Relaxed structures from a DFT study of interstitial Ni at the As core of the Lomer edge dislocation in GaAs (F-43m)

They can include metastable forms and reference structures, such as a clean host or a free molecule. Learned potentials proposed many of the starting structures, and made any amorphous part.

The defect in the dipole's cell (As280Ga280Ni, charge -2), relaxed in r2SCAN:
561
Lattice="19.9079 -20.1493 -2.0116 19.9108 20.1493 1.9971 0 0 16.0337" pbc="T T T"
As 30.44 -4.928 -0.175
Ga 27.743 -0.669 -0.066
Ga 19.977 -17.996 -0.001
As 22.066 -16.56 -0.008
As 18.12 -16.478 0.008
Ga 24.437 -12.285 -0.013
Ga 20.449 -12.245 -0.007
Ga 16.545 -12.149 -0.002
Ga 12.628 -11.993 -0.003
As 26.507 -10.89 -0.018
As 18.531 -10.76 -0.006
As 22.457 -10.813 -0.012
As 10.612 -10.686 -0.003
As 14.634 -10.689 -0.004
Ga 8.631 -6.685 -0.004
Ga 12.594 -6.684 -0.005
Ga 16.492 -6.573 -0.006
Ga 20.36 -6.481 -0.011
Ga 24.372 -6.476 -0.014
Ga 28.454 -6.43 -0.026
Ga 32.513 -6.366 -0.038
As 10.613 -5.37 -0.005
As 6.728 -5.232 -0.004
As 14.498 -5.232 -0.006
As 18.345 -5.044 -0.01
As 22.303 -5.035 -0.014
As 26.332 -4.999 -0.017
As 34.683 -4.968 -0.004
Ga 9.402 -1.245 -0.006
Ga 11.834 -1.245 -0.005
Ga 5.571 -0.824 -0.003
Ga 15.668 -0.824 -0.009
Ga 1.575 -0.738 0.001
Ga 19.675 -0.741 -0.01
Ga 23.706 -0.695 -0.016
Ga 37.387 -0.687 -0.007
Ga 33.456 -0.55 0.033
Ga 30.528 -3.306 1.807
As 19.576 -19.398 2
Ga 18.313 -15.077 2.012
Ga 22.269 -15.14 1.997
As 20.345 -13.662 2.002
As 24.353 -13.739 1.992
As 16.477 -13.524 2.003
Ga 18.529 -9.366 1.998
Ga 22.456 -9.369 1.994
Ga 26.497 -9.407 1.995
Ga 30.522 -9.397 1.985
Ga 10.613 -9.343 2.001
Ga 14.623 -9.343 2
As 8.605 -8.027 2.001
As 12.621 -8.026 1.999
As 16.573 -7.942 1.998
As 20.466 -7.906 1.995
As 24.458 -7.939 1.99
As 28.491 -7.902 1.991
Ga 10.617 -4.037 1.999
Ga 6.85 -3.871 2
Ga 14.385 -3.87 1.998
Ga 18.152 -3.629 1.994
Ga 22.113 -3.599 1.988
Ga 26.19 -3.526 1.98
Ga 34.884 -3.503 2.001
As 8.795 -2.519 1.998
As 12.439 -2.52 1.999
As 5.133 -2.216 2.001
As 16.103 -2.217 1.995
As 20.033 -2.149 1.993
As 24.029 -2.119 1.985
As 37.045 -2.108 1.992
As 28.154 -2.024 1.974
As 32.956 -1.979 2.019
Ga 8.195 1.911 1.999
Ga 13.044 1.91 1.996
Ga 4.074 2.102 2.004
Ga 17.169 2.1 1.994
Ga 21.179 2.147 1.993
Ga 25.105 2.208 1.988
Ga 35.987 2.255 2.028
Ga 28.8 2.64 1.979
Ga 32.265 2.662 1.989
As 10.619 3.109 1.996
As 6.255 3.469 1.999
As 14.984 3.468 1.995
As 19.086 3.586 1.995
As 23.051 3.645 1.995
As 26.777 3.909 1.992
As 34.287 3.927 2.002
As 30.525 4.255 1.994
Ga 8.602 7.723 1.995
Ga 12.627 7.726 1.994
Ga 16.698 7.871 1.995
Ga 20.691 7.902 1.996
Ga 24.595 7.995 1.994
Ga 28.509 8.154 1.994
As 10.613 9.244 1.991
As 14.623 9.271 1.993
As 18.68 9.339 1.997
As 22.609 9.387 1.995
As 26.502 9.459 1.995
Ga 24.643 13.577 1.995
Ga 16.74 13.691 2.002
Ga 20.769 13.67 1.998
As 18.826 15.12 1.998
As 22.79 15.106 1.996
As 30.537 -4.809 3.909
Ga 19.961 -18.002 4.006
As 22.054 -16.566 3.999
As 18.094 -16.497 4.011
Ga 24.435 -12.289 3.998
Ga 20.45 -12.243 4.004
Ga 16.544 -12.148 4.006
Ga 12.626 -11.993 4.006
As 26.508 -10.896 3.995
As 18.531 -10.759 4.003
As 22.458 -10.812 3.999
As 10.612 -10.684 4.005
As 14.633 -10.688 4.005
Ga 8.632 -6.684 4.005
Ga 12.597 -6.683 4.003
Ga 16.497 -6.571 4.002
Ga 20.37 -6.479 3.998
Ga 24.385 -6.474 3.991
Ga 28.498 -6.359 3.968
Ga 32.561 -6.359 3.975
As 10.614 -5.37 4.003
As 6.728 -5.232 4.005
As 14.502 -5.232 4.003
As 18.352 -5.043 3.999
As 22.318 -5.031 3.993
As 26.355 -4.983 3.985
As 34.701 -4.975 3.995
Ga 9.401 -1.244 4.003
Ga 11.834 -1.244 4.003
Ga 5.563 -0.825 4.006
Ga 15.673 -0.825 4
Ga 1.556 -0.741 4.01
Ga 19.684 -0.744 3.998
Ga 23.721 -0.704 3.992
Ga 37.345 -0.694 4
Ga 27.783 -0.641 3.977
Ga 33.313 -0.618 4.017
As 7.758 0.527 4.003
As 13.477 0.527 4
As 3.692 0.696 4.007
As 17.546 0.694 3.998
As 21.575 0.745 3.997
As 25.6 0.827 3.995
As 35.482 0.855 4.017
As 29.288 1.31 3.994
As 31.785 1.318 3.996
Ga 10.618 4.637 4
Ga 6.412 4.911 4.003
Ga 14.824 4.912 3.999
Ga 18.874 5.009 3.999
Ga 22.839 5.054 4
Ga 26.682 5.283 3.995
Ga 34.372 5.296 4.004
Ga 30.523 5.554 3.998
As 8.585 6.214 3.999
As 12.649 6.216 3.998
As 16.788 6.414 3.999
As 20.804 6.479 4
As 24.667 6.617 3.998
As 28.516 6.821 3.999
As 32.531 6.824 4
Ga 14.626 10.764 3.999
Ga 18.677 10.786 4.002
Ga 22.609 10.782 4
Ga 26.513 10.805 3.999
As 16.673 12.222 4.003
As 20.67 12.244 4.002
As 24.564 12.208 3.999
As 12.625 12.279 3.988
Ga 22.996 16.52 4
Ga 19.042 16.553 4.001
As 21.12 18.004 4.001
As 19.561 -19.403 6.007
Ga 18.308 -15.084 6.008
Ga 22.265 -15.144 6.002
As 20.34 -13.667 6.004
As 24.349 -13.745 5.998
As 16.474 -13.526 6.009
Ga 18.532 -9.365 6.006
Ga 22.462 -9.366 6.001
Ga 26.51 -9.391 5.988
Ga 30.527 -9.394 5.989
Ga 10.613 -9.343 6.01
Ga 14.624 -9.342 6.008
As 8.605 -8.026 6.01
As 12.621 -8.025 6.008
As 16.576 -7.941 6.006
As 20.471 -7.904 6.002
As 24.466 -7.932 5.997
As 28.515 -7.869 5.976
Ga 10.615 -4.037 6.007
Ga 6.845 -3.87 6.009
Ga 14.387 -3.869 6.007
Ga 18.161 -3.629 6.003
Ga 22.134 -3.6 5.999
Ga 26.23 -3.531 5.992
Ga 34.823 -3.526 6.006
Ga 30.53 -3.393 5.964
As 8.792 -2.519 6.007
As 12.44 -2.52 6.008
As 5.123 -2.218 6.009
As 16.109 -2.218 6.003
As 20.047 -2.151 6.002
As 24.059 -2.122 5.997
As 36.995 -2.116 6.002
As 28.222 -2.03 5.987
As 32.837 -2.019 6.013
Ga 8.191 1.908 6.007
Ga 13.046 1.909 6.004
Ga 4.064 2.098 6.011
Ga 17.173 2.098 6.002
Ga 21.184 2.144 6.002
Ga 25.115 2.201 6.004
Ga 35.951 2.218 6.021
Ga 28.796 2.65 5.998
Ga 32.262 2.658 5.998
As 10.618 3.106 6.004
As 6.249 3.465 6.006
As 14.987 3.466 6.003
As 19.09 3.584 6.003
As 23.057 3.64 6.004
As 26.774 3.914 6.001
As 34.282 3.923 6.007
As 30.526 4.257 6.004
Ga 8.605 7.719 6.004
Ga 12.63 7.722 6.003
Ga 16.701 7.868 6.004
Ga 20.692 7.902 6.004
Ga 24.596 7.994 6.003
Ga 28.509 8.155 6.003
As 10.617 9.242 6
As 14.627 9.266 6.001
As 18.681 9.339 6.006
As 22.61 9.387 6.004
As 26.503 9.459 6.003
Ga 24.644 13.578 6.004
Ga 16.758 13.681 6.01
Ga 20.772 13.67 6.007
As 18.828 15.121 6.006
As 22.79 15.106 6.004
Ga 19.962 -18.001 8.008
As 22.055 -16.566 8.005
As 18.096 -16.496 8.007
Ga 24.436 -12.288 7.996
Ga 20.448 -12.246 8.006
Ga 16.544 -12.149 8.012
Ga 12.627 -11.993 8.014
As 26.509 -10.893 7.988
As 18.531 -10.76 8.009
As 22.457 -10.815 8.002
As 10.612 -10.685 8.014
As 14.634 -10.688 8.012
Ga 8.631 -6.684 8.014
Ga 12.596 -6.683 8.012
Ga 16.497 -6.571 8.01
Ga 20.371 -6.479 8.006
Ga 24.386 -6.472 8.001
Ga 28.482 -6.388 7.991
Ga 32.569 -6.384 7.997
As 10.613 -5.37 8.012
As 6.726 -5.232 8.013
As 14.502 -5.232 8.011
As 18.353 -5.043 8.008
As 22.319 -5.031 8.005
As 26.36 -4.983 8
As 34.687 -4.973 8.017
As 30.529 -4.86 7.987
Ga 9.399 -1.244 8.011
Ga 11.833 -1.244 8.011
Ga 5.556 -0.826 8.014
Ga 15.675 -0.825 8.008
Ga 1.544 -0.744 8.017
Ga 19.689 -0.745 8.006
Ga 23.729 -0.705 8.005
Ga 27.817 -0.651 8.007
Ga 37.322 -0.7 8.011
Ga 33.232 -0.648 8.04
As 7.754 0.526 8.011
As 13.478 0.526 8.008
As 3.684 0.693 8.015
As 17.549 0.693 8.006
As 21.58 0.744 8.005
As 25.616 0.817 8.007
As 35.439 0.826 8.015
As 29.282 1.322 8.012
As 31.774 1.328 8.011
Ga 10.618 4.634 8.007
Ga 6.41 4.909 8.01
Ga 14.825 4.911 8.007
Ga 18.875 5.009 8.006
Ga 22.836 5.057 8.005
Ga 26.683 5.284 8.008
Ga 34.369 5.295 8.009
Ga 30.522 5.554 8.009
As 8.585 6.21 8.006
As 12.65 6.213 8.006
As 16.788 6.413 8.007
As 20.802 6.481 8.007
As 24.667 6.617 8.007
As 28.516 6.822 8.007
As 32.529 6.824 8.008
Ga 14.632 10.761 8.004
Ga 18.679 10.784 8.012
Ga 22.609 10.782 8.008
Ga 26.514 10.805 8.008
As 16.675 12.221 8.015
As 20.671 12.244 8.011
As 24.564 12.208 8.008
As 12.631 12.281 7.993
Ga 22.982 16.52 8.009
Ga 19.01 16.553 8.012
As 21.098 18.001 8.009
As 19.58 -19.397 10.015
Ga 18.309 -15.084 10.011
Ga 22.268 -15.141 10.007
As 20.342 -13.666 10.01
As 24.352 -13.741 10.002
As 16.477 -13.525 10.016
Ga 18.529 -9.367 10.013
Ga 22.456 -9.371 10.004
Ga 26.499 -9.408 9.99
Ga 30.521 -9.396 9.995
Ga 10.612 -9.344 10.018
Ga 14.623 -9.343 10.016
As 8.604 -8.027 10.018
As 12.62 -8.026 10.016
As 16.574 -7.942 10.014
As 20.467 -7.906 10.01
As 24.458 -7.942 10
As 28.492 -7.902 9.985
Ga 10.614 -4.037 10.016
Ga 6.844 -3.87 10.017
Ga 14.386 -3.87 10.015
Ga 18.157 -3.629 10.012
Ga 22.127 -3.6 10.011
Ga 26.218 -3.535 10.015
Ga 34.817 -3.517 10.033
As 8.791 -2.519 10.015
As 12.438 -2.52 10.015
As 5.123 -2.218 10.019
As 16.106 -2.218 10.012
As 20.041 -2.151 10.011
As 24.05 -2.122 10.01
As 36.996 -2.116 10.017
As 28.209 -2.039 10.014
Ga 8.191 1.908 10.014
Ga 13.044 1.909 10.011
Ga 4.065 2.098 10.017
Ga 17.17 2.099 10.009
Ga 21.181 2.146 10.008
Ga 25.104 2.207 10.008
Ga 35.955 2.222 10.006
Ga 28.794 2.645 10.031
Ga 32.26 2.662 10.021
As 10.617 3.105 10.011
As 6.249 3.465 10.014
As 14.985 3.466 10.011
As 19.087 3.585 10.01
As 23.05 3.645 10.006
As 26.772 3.912 10.012
As 34.283 3.923 10.012
As 30.521 4.256 10.015
Ga 8.605 7.72 10.007
Ga 12.63 7.723 10.008
Ga 16.699 7.87 10.011
Ga 20.691 7.902 10.012
Ga 24.595 7.994 10.011
Ga 28.509 8.154 10.012
As 10.617 9.243 10.004
As 14.625 9.27 10.01
As 18.681 9.339 10.016
As 22.609 9.387 10.012
As 26.503 9.459 10.011
Ga 24.642 13.578 10.012
Ga 16.751 13.685 10.021
Ga 20.768 13.671 10.015
As 18.822 15.122 10.018
As 22.786 15.107 10.013
Ga 30.484 -3.443 10.063
As 32.827 -2.023 10.054
Ga 19.975 -17.995 12.016
As 22.064 -16.56 12.014
As 18.109 -16.488 12.019
Ga 24.434 -12.29 12.006
Ga 20.448 -12.246 12.015
Ga 16.545 -12.149 12.02
Ga 12.628 -11.994 12.023
As 26.503 -10.898 11.998
As 18.53 -10.76 12.017
As 22.456 -10.814 12.011
As 10.613 -10.686 12.022
As 14.634 -10.689 12.02
Ga 8.63 -6.684 12.022
Ga 12.594 -6.684 12.02
Ga 16.492 -6.572 12.018
Ga 20.361 -6.481 12.014
Ga 24.372 -6.48 12.003
Ga 28.49 -6.386 11.975
Ga 32.485 -6.338 12.013
As 10.612 -5.37 12.02
As 6.726 -5.232 12.021
As 14.498 -5.232 12.019
As 18.346 -5.044 12.016
As 22.306 -5.035 12.013
As 26.336 -5.007 12.003
As 34.668 -4.968 12.036
Ga 9.4 -1.245 12.019
Ga 11.833 -1.244 12.019
Ga 5.564 -0.825 12.021
Ga 15.669 -0.824 12.016
Ga 1.559 -0.74 12.024
Ga 19.677 -0.742 12.013
Ga 23.712 -0.697 12.011
Ga 27.761 -0.661 12.03
Ga 37.351 -0.692 12.016
Ga 33.321 -0.594 12.036
As 7.758 0.528 12.02
As 13.475 0.528 12.016
As 3.694 0.697 12.023
As 17.541 0.696 12.014
As 21.567 0.747 12.013
As 25.588 0.836 12.008
As 35.49 0.859 12.01
As 29.284 1.293 12.027
As 31.782 1.325 12.024
Ga 10.618 4.636 12.014
Ga 6.411 4.911 12.016
Ga 14.823 4.912 12.014
Ga 18.873 5.009 12.014
Ga 22.836 5.056 12.012
Ga 26.681 5.283 12.017
Ga 34.373 5.293 12.016
Ga 30.525 5.555 12.019
As 8.585 6.213 12.012
As 12.648 6.215 12.013
As 16.787 6.413 12.014
As 20.802 6.48 12.015
As 24.666 6.617 12.015
As 28.516 6.821 12.016
As 32.533 6.823 12.015
Ga 14.623 10.766 12.016
Ga 18.674 10.787 12.02
Ga 22.607 10.782 12.016
Ga 26.513 10.805 12.016
As 16.669 12.225 12.025
As 20.668 12.245 12.018
As 24.562 12.208 12.015
As 12.622 12.282 12.022
Ga 22.982 16.521 12.018
Ga 19.01 16.554 12.025
As 21.099 18.001 12.02
As 30.447 -4.84 12.105
As 19.602 -19.39 14.025
Ga 18.312 -15.08 14.026
Ga 22.271 -15.139 14.02
As 20.345 -13.664 14.022
As 24.354 -13.738 14.015
As 16.478 -13.524 14.026
Ga 18.528 -9.367 14.022
Ga 22.456 -9.368 14.016
Ga 26.495 -9.408 14.001
Ga 30.51 -9.395 14.007
Ga 10.612 -9.344 14.026
Ga 14.623 -9.344 14.024
As 8.604 -8.027 14.026
As 12.62 -8.026 14.024
As 16.572 -7.942 14.023
As 20.464 -7.906 14.018
As 24.456 -7.938 14.012
As 28.48 -7.905 13.984
Ga 10.615 -4.037 14.024
Ga 6.85 -3.871 14.025
Ga 14.382 -3.871 14.023
Ni 29.789 -3.729 14.004
Ga 18.143 -3.63 14.02
Ga 22.093 -3.6 14.016
Ga 26.134 -3.55 14.006
Ga 34.902 -3.499 14.038
As 8.794 -2.519 14.024
As 12.437 -2.52 14.024
As 5.135 -2.216 14.027
As 16.098 -2.216 14.021
As 20.02 -2.148 14.018
As 24.002 -2.12 14.016
As 28.118 -2.111 13.979
As 37.06 -2.105 14.025
Ga 8.195 1.911 14.023
Ga 13.043 1.91 14.02
Ga 4.073 2.102 14.026
Ga 17.167 2.1 14.018
Ga 21.176 2.148 14.017
Ga 25.098 2.212 14.013
Ga 35.971 2.239 14.015
Ga 28.802 2.643 14.028
Ga 32.264 2.66 14.032
As 10.618 3.109 14.02
As 6.254 3.469 14.022
As 14.983 3.468 14.02
As 19.083 3.587 14.019
As 23.047 3.648 14.017
As 26.776 3.908 14.019
As 34.286 3.925 14.022
As 30.525 4.256 14.022
Ga 8.603 7.721 14.016
Ga 12.626 7.724 14.017
Ga 16.699 7.868 14.018
Ga 20.691 7.902 14.02
Ga 24.594 7.995 14.02
Ga 28.509 8.154 14.02
As 10.613 9.243 14.014
As 14.625 9.266 14.016
As 18.679 9.339 14.023
As 22.608 9.387 14.02
As 26.502 9.458 14.02
Ga 24.641 13.578 14.019
Ga 16.734 13.695 14.03
Ga 20.766 13.671 14.023
As 18.82 15.122 14.029
As 22.787 15.106 14.022
As 33.054 -1.899 14.074
Ga 30.718 -2.134 15.388
As 7.763 0.53 16.028
As 13.474 0.528 16.025
As 3.704 0.7 16.032
As 17.54 0.696 16.023
As 21.564 0.749 16.021
As 25.585 0.837 16.015
As 29.291 1.283 16.019
As 31.802 1.31 16.029
Ga 10.618 4.638 16.025
Ga 6.413 4.913 16.027
Ga 14.822 4.913 16.024
Ga 18.872 5.01 16.024
Ga 22.836 5.057 16.024
Ga 26.682 5.283 16.022
Ga 34.376 5.294 16.027
Ga 30.526 5.555 16.025
As 8.585 6.216 16.023
As 12.648 6.217 16.023
As 16.786 6.414 16.024
As 20.802 6.48 16.025
As 24.667 6.617 16.023
As 28.516 6.821 16.024
As 32.534 6.822 16.024
Ga 14.621 10.764 16.017
Ga 18.672 10.788 16.027
Ga 22.606 10.783 16.024
Ga 26.512 10.805 16.024
As 16.666 12.224 16.03
As 20.668 12.245 16.026
As 24.562 12.208 16.024
As 12.618 12.271 16.01
Ga 23 16.52 16.026
Ga 19.052 16.557 16.032
As 21.127 18.006 16.028
As 35.558 0.9 16.056
